gaseous P(NHMe)3, name: tris(methylamino)phosphine by binary-encounter-Bethe (BEB) theory on Hartree-Fock orbitals with an ωB97M-V threshold (remark: not checked against measurements) => total electron-impact ionization cross section at 8 eV 0.0169 Å², total electron-impact ionization cross section at 10 eV 0.515 Å², total electron-impact ionization cross section at 12 eV 1.31 Å², total electron-impact ionization cross section at 15 eV 2.92 Å², total electron-impact ionization cross section at 20 eV 6.67 Å², total electron-impact ionization cross section at 30 eV 12.5 Å²
gaseous TaO, name: tantalum monoxide by binary-encounter-Bethe (BEB) theory on G0W0 levels//ωB97X-D3(BJ) (remark: not checked against measurements) => total electron-impact ionization cross section at 8 eV 0.0506 Å², total electron-impact ionization cross section at 10 eV 0.851 Å², total electron-impact ionization cross section at 12 eV 1.65 Å², total electron-impact ionization cross section at 15 eV 2.92 Å², total electron-impact ionization cross section at 20 eV 4.61 Å², total electron-impact ionization cross section at 30 eV 6.37 Å²
gaseous BMe(OEt), name: ethoxo(methyl)boron by binary-encounter-Bethe (BEB) theory on G0W0 levels//ωB97X-D3(BJ) (remark: not checked against measurements) => total electron-impact ionization cross section at 8 eV 0.0681 Å², total electron-impact ionization cross section at 10 eV 0.346 Å², total electron-impact ionization cross section at 12 eV 0.601 Å², total electron-impact ionization cross section at 15 eV 1.60 Å², total electron-impact ionization cross section at 20 eV 4.35 Å², total electron-impact ionization cross section at 30 eV 8.48 Å²
gaseous Te(NEt2)(OH), name: (diethylamido)(hydroxo)tellurium by binary-encounter-Bethe (BEB) theory on G0W0 levels//ωB97X-D3(BJ) (remark: not checked against measurements) => total electron-impact ionization cross section at 8 eV 0.0105 Å², total electron-impact ionization cross section at 10 eV 0.803 Å², total electron-impact ionization cross section at 12 eV 1.78 Å², total electron-impact ionization cross section at 15 eV 4.13 Å², total electron-impact ionization cross section at 20 eV 8.86 Å², total electron-impact ionization cross section at 30 eV 15.5 Å²
gaseous W(CO)5(PMe3), name: pentacarbonyl(trimethylphosphine)tungsten by binary-encounter-Bethe (BEB) theory on Hartree-Fock orbitals with an ωB97M-V threshold (remark: not checked against measurements) => total electron-impact ionization cross section at 8 eV 0.292 Å², total electron-impact ionization cross section at 10 eV 1.63 Å², total electron-impact ionization cross section at 12 eV 2.93 Å², total electron-impact ionization cross section at 15 eV 4.90 Å², total electron-impact ionization cross section at 20 eV 9.81 Å², total electron-impact ionization cross section at 30 eV 19.1 Å²
gaseous ZrCpCl2, name: dichloro(cyclopentadienyl)zirconium by binary-encounter-Bethe (BEB) theory on G0W0 levels//ωB97X-D3(BJ) (remark: not checked against measurements) => total electron-impact ionization cross section at 8 eV 0.152 Å², total electron-impact ionization cross section at 10 eV 0.503 Å², total electron-impact ionization cross section at 12 eV 1.52 Å², total electron-impact ionization cross section at 15 eV 4.65 Å², total electron-impact ionization cross section at 20 eV 9.98 Å², total electron-impact ionization cross section at 30 eV 17.1 Å²
gaseous Ta(NtBu), name: (tert-butylimido)tantalum by binary-encounter-Bethe (BEB) theory on Hartree-Fock orbitals with an ωB97M-V threshold (remark: not checked against measurements; its ionization threshold is unsure) => total electron-impact ionization cross section at 8 eV 0.498 Å², total electron-impact ionization cross section at 10 eV 1.65 Å², total electron-impact ionization cross section at 12 eV 2.96 Å², total electron-impact ionization cross section at 15 eV 5.08 Å²
gaseous In(OiPr)2, name: diisopropoxoindium by binary-encounter-Bethe (BEB) theory on G0W0 levels//ωB97X-D3(BJ) (remark: not checked against measurements) => total electron-impact ionization cross section at 8 eV 0.00390 Å², total electron-impact ionization cross section at 10 eV 0.289 Å², total electron-impact ionization cross section at 12 eV 1.18 Å², total electron-impact ionization cross section at 15 eV 3.54 Å², total electron-impact ionization cross section at 20 eV 9.05 Å², total electron-impact ionization cross section at 30 eV 17.1 Å²
gaseous HfCl, name: hafnium monochloride by binary-encounter-Bethe (BEB) theory on G0W0 levels//ωB97X-D3(BJ) (remark: not checked against measurements) => total electron-impact ionization cross section at 8 eV 0.475 Å², total electron-impact ionization cross section at 10 eV 1.67 Å², total electron-impact ionization cross section at 12 eV 2.66 Å², total electron-impact ionization cross section at 15 eV 4.44 Å², total electron-impact ionization cross section at 20 eV 6.70 Å², total electron-impact ionization cross section at 30 eV 8.95 Å²
gaseous Ge(SH), name: (sulfanyl)germanium by binary-encounter-Bethe (BEB) theory on G0W0 levels//ωB97X-D3(BJ) (remark: not checked against measurements) => total electron-impact ionization cross section at 8 eV 0.121 Å², total electron-impact ionization cross section at 10 eV 0.573 Å², total electron-impact ionization cross section at 12 eV 1.53 Å², total electron-impact ionization cross section at 15 eV 3.03 Å², total electron-impact ionization cross section at 20 eV 5.19 Å², total electron-impact ionization cross section at 30 eV 7.58 Å²
gaseous Zr(SiMe3)(OMe)3, name: trimethoxo(trimethylsilyl)zirconium by binary-encounter-Bethe (BEB) theory on G0W0 levels//ωB97X-D3(BJ) (remark: not checked against measurements) => total electron-impact ionization cross section at 8 eV 0.115 Å², total electron-impact ionization cross section at 10 eV 0.740 Å², total electron-impact ionization cross section at 12 eV 2.39 Å², total electron-impact ionization cross section at 15 eV 5.96 Å², total electron-impact ionization cross section at 20 eV 13.7 Å², total electron-impact ionization cross section at 30 eV 24.1 Å²
gaseous CoCp(thf), name: (cyclopentadienyl)(tetrahydrofuran)cobalt by binary-encounter-Bethe (BEB) theory on Hartree-Fock orbitals with an ωB97M-V threshold (remark: not checked against measurements) => total electron-impact ionization cross section at 8 eV 0.519 Å², total electron-impact ionization cross section at 10 eV 1.48 Å², total electron-impact ionization cross section at 12 eV 2.40 Å², total electron-impact ionization cross section at 15 eV 4.39 Å², total electron-impact ionization cross section at 20 eV 9.03 Å², total electron-impact ionization cross section at 30 eV 16.7 Å²
gaseous Rh(CO)4, name: tetracarbonylrhodium by binary-encounter-Bethe (BEB) theory on G0W0 levels//ωB97X-D3(BJ) (remark: not checked against measurements) => total electron-impact ionization cross section at 8 eV 0.0707 Å², total electron-impact ionization cross section at 10 eV 0.451 Å², total electron-impact ionization cross section at 12 eV 1.29 Å², total electron-impact ionization cross section at 15 eV 2.51 Å², total electron-impact ionization cross section at 20 eV 5.56 Å², total electron-impact ionization cross section at 30 eV 11.0 Å²
gaseous Au(CNMe), name: (methyl isocyanide)gold by binary-encounter-Bethe (BEB) theory on G0W0 levels//ωB97X-D3(BJ) (remark: not checked against measurements) => total electron-impact ionization cross section at 8 eV 0.462 Å², total electron-impact ionization cross section at 10 eV 1.00 Å², total electron-impact ionization cross section at 12 eV 2.18 Å², total electron-impact ionization cross section at 15 eV 3.94 Å², total electron-impact ionization cross section at 20 eV 6.81 Å², total electron-impact ionization cross section at 30 eV 10.8 Å²
gaseous TeMe(OtBu), name: (tert-butoxo)(methyl)tellurium by binary-encounter-Bethe (BEB) theory on Hartree-Fock orbitals with an ωB97M-V threshold (remark: not checked against measurements) => total electron-impact ionization cross section at 8 eV 0.0734 Å², total electron-impact ionization cross section at 10 eV 0.795 Å², total electron-impact ionization cross section at 12 eV 1.59 Å², total electron-impact ionization cross section at 15 eV 3.32 Å², total electron-impact ionization cross section at 20 eV 7.52 Å², total electron-impact ionization cross section at 30 eV 13.7 Å²
gaseous Si(OtBu), name: (tert-butoxo)silicon by binary-encounter-Bethe (BEB) theory on G0W0 levels//ωB97X-D3(BJ) (remark: not checked against measurements) => total electron-impact ionization cross section at 8 eV 0.398 Å², total electron-impact ionization cross section at 10 eV 0.888 Å², total electron-impact ionization cross section at 12 eV 1.48 Å², total electron-impact ionization cross section at 15 eV 3.14 Å², total electron-impact ionization cross section at 20 eV 6.87 Å², total electron-impact ionization cross section at 30 eV 12.1 Å²
gaseous MoCpH(CO)3, name: tricarbonyl(cyclopentadienyl)hydridomolybdenum by binary-encounter-Bethe (BEB) theory on G0W0 levels//ωB97X-D3(BJ) (remark: not checked against measurements) => total electron-impact ionization cross section at 8 eV 0.0211 Å², total electron-impact ionization cross section at 10 eV 0.768 Å², total electron-impact ionization cross section at 12 eV 2.12 Å², total electron-impact ionization cross section at 15 eV 4.36 Å², total electron-impact ionization cross section at 20 eV 9.80 Å², total electron-impact ionization cross section at 30 eV 18.0 Å²
gaseous YCp, name: (cyclopentadienyl)yttrium by binary-encounter-Bethe (BEB) theory on G0W0 levels//ωB97X-D3(BJ) (remark: not checked against measurements; a ground state's spin is unsure) => total electron-impact ionization cross section at 8 eV 2.47 Å², total electron-impact ionization cross section at 10 eV 4.20 Å², total electron-impact ionization cross section at 12 eV 5.92 Å², total electron-impact ionization cross section at 15 eV 8.18 Å², total electron-impact ionization cross section at 20 eV 11.6 Å², total electron-impact ionization cross section at 30 eV 15.8 Å²
gaseous MoCp2F2, name: bis(cyclopentadienyl)difluoromolybdenum by binary-encounter-Bethe (BEB) theory on G0W0 levels//ωB97X-D3(BJ) (remark: not checked against measurements) => total electron-impact ionization cross section at 8 eV 0.292 Å², total electron-impact ionization cross section at 10 eV 0.914 Å², total electron-impact ionization cross section at 12 eV 2.20 Å², total electron-impact ionization cross section at 15 eV 5.30 Å², total electron-impact ionization cross section at 20 eV 11.8 Å², total electron-impact ionization cross section at 30 eV 21.4 Å²
gaseous Hf(SH)3, name: tris(sulfanyl)hafnium by binary-encounter-Bethe (BEB) theory on G0W0 levels//ωB97X-D3(BJ) (remark: not checked against measurements) => total electron-impact ionization cross section at 8 eV 0.0989 Å², total electron-impact ionization cross section at 10 eV 0.417 Å², total electron-impact ionization cross section at 12 eV 1.84 Å², total electron-impact ionization cross section at 15 eV 4.84 Å², total electron-impact ionization cross section at 20 eV 9.32 Å², total electron-impact ionization cross section at 30 eV 14.6 Å²
gaseous SnEt2Cl, name: chlorodiethyltin by binary-encounter-Bethe (BEB) theory on G0W0 levels//ωB97X-D3(BJ) (remark: not checked against measurements) => total electron-impact ionization cross section at 8 eV 0.000577 Å², total electron-impact ionization cross section at 10 eV 0.354 Å², total electron-impact ionization cross section at 12 eV 1.23 Å², total electron-impact ionization cross section at 15 eV 3.71 Å², total electron-impact ionization cross section at 20 eV 8.62 Å², total electron-impact ionization cross section at 30 eV 15.2 Å²